Calculated properties

germanium difluoride (space group Pnma, orthorhombic), ε_biax = -1.5% in the (001) plane | revPBE+D3(BJ) | hole mass (harmonic mean over directions): 4.767 m_e
GaAl2As3 (space group P3m1), +0.8% uniaxial strain along [1-100] | DFT (PBEsol) | hole mass (harmonic mean over directions): 0.183 m_e | energy relative to the unstrained cell: 0.466 meV/atom | uniaxial stress, positive in tension: 0.860 GPa
Cd2Zn3S4Se (space group R3m, rhombohedral) | DFT (PBE) | hole mass (harmonic mean over directions): 0.359 m_e
In2AlPSb2 (space group I-4m2, tetragonal) | DFT (r2SCAN) | hole mass (harmonic mean over directions): 0.129 m_e
Mg3HgSTe3 (space group Pmm2, orthorhombic), uniaxial strain ∥ [100]: +1% | LAK | hole mass (harmonic mean over directions): 0.527 m_e
Al4P3As (space group P-4m2), +1.5% biaxial strain in the (001) plane | DFT (PBE) | hole mass (harmonic mean over directions): 0.324 m_e | energy relative to the unstrained cell: 3.517 meV/atom | mean in-plane stress, positive in tension: 1.754 GPa
Pd3P2S8 (space group P-3m1), +1.5% uniaxial strain along [1-100] | GLLB-SC | hole mass (harmonic mean over directions): 1.563 m_e
RbAu3Se2 (space group P-3m1, trigonal), ε_biax = +3.6% in the (0001) plane, all other strains zero | GLLB-SC | hole mass (harmonic mean over directions): 0.647 m_e